Calculated properties

Ni₂IrCu [Cmmm, no. 65], Mössbauer signal from 193Ir nuclei / r2SCAN meta-GGA / quadrupole splitting (Ir) 0.39 mm/s / field gradient Vzz (Ir) 2.42 ×10²¹ V/m² / field gradient's asymmetry (Ir) 0.51
NbIr₃Al₂ [P4/mmm, no. 123] / r2SCAN meta-GGA / field gradient Vzz (Nb) -0.33 ×10²¹ V/m² / quadrupole coupling size (Nb) 2.56 MHz / highest NQR line (Nb) 0.427 MHz
CdAl4As4S [R3m], holes / HSE06 + SOC / highest power factor over relaxation time (600 K) 15 ×10¹⁰ W/(m K² s) / highest power factor over relaxation time (900 K) 32 ×10¹⁰ W/(m K² s)
tetragonal PbTiO₃ (100)/rhombohedral Bi₂Te₂Se (0001) heterojunction / r2SCAN+rVV10 with HSE06 band edges (remark: this method missed its lab check) / valence offset (film less substrate) -0.37 eV / conduction offset (film less substrate) 2.23 eV
SrGa₃(BO₃)₄ [R32, no. 155] / r2SCAN meta-GGA / rms displacement along one axis at 0 K (Sr) 0.040 Å / rms displacement along one axis at 0 K (Ga) 0.038 Å / rms displacement along one axis at 0 K (B) 0.052 Å / rms displacement along one axis at 0 K (O) 0.056 Å
Sb₂Se₂S [R-3m, no. 166], CB electrons / HSE06 + SOC / highest power factor over relaxation time (with a coefficient of at least 100 microvolt per K, 900 K) 17 ×10¹⁰ W/(m K² s)
C₃₀H₁₅IN₉ [P1, no. 1] / r2SCAN+rVV10 / net magnetic moment 0.00 μB/atom
Péligot's salt (KCrO₃Cl), positive charge carriers (holes) / HSE06 + SOC (remark: The holes are so heavy that they may hop rather than move in bands, which the calculation assumes) / Seebeck coefficient at 900 K (doping 1e+18 per cm³) 878 μV/K / Seebeck coefficient at 900 K (doping 1e+19 per cm³) 680 μV/K / Seebeck coefficient at 900 K (doping 1e+20 per cm³) 481 μV/K / Seebeck coefficient at 900 K (doping 1e+21 per cm³) 282 μV/K
CaYNiSe3 [C2/m] / r2SCAN meta-GGA / net magnetic moment 0.00 μB/atom
YIr₄In [F-43m, no. 216] / r2SCAN meta-GGA / field gradient Vzz (Ir) -19.3 ×10²¹ V/m² / field gradient's asymmetry (Ir) 0.00 / quadrupole coupling size (Ir) 382 MHz / highest NQR line (Ir) 191 MHz
NaInW2O8 [P2/c], holes / r2SCAN + SOC / highest power factor over relaxation time (300 K) 11 ×10¹⁰ W/(m K² s) / highest power factor over relaxation time (600 K) 15 ×10¹⁰ W/(m K² s) / highest power factor over relaxation time (900 K) 16 ×10¹⁰ W/(m K² s)
Cu2GeS3 [Imm2], Mn on Cu's site, in the growth that favours it most / r2SCAN with HSE06 band edges (remark: further charges may be stable) / formation energy with Fermi level at valence band top (charge +1) 0.12 eV
bilayer with GeSe on top of PbI₂ / HSE06 with a spin-orbit shift / calculated lower sheet's gap 2.450 eV / calculated upper sheet's gap 1.819 eV
ZrTiC [Pmmn, no. 59] / r2SCAN meta-GGA / plasma frequency 2.94 eV / rms Fermi velocity 3.61 ×10⁵ m/s / resistivity times mean free path 21.7 ×10⁻¹⁶ Ω m² / lowest plasma frequency 1.78 eV / highest plasma frequency 3.65 eV / resistivity times mean free path along best axis 15.1 ×10⁻¹⁶ Ω m²
ScMgPt₅Si₂ [P4/mmm, no. 123] / r2SCAN meta-GGA / field gradient Vzz (Si) -0.45 ×10²¹ V/m²
In6MoO12 [R-3], interstitial O / r2SCAN with HSE06 band edges / unpaired electrons (charge +4) 2 / unpaired electrons (charge +2) 0.00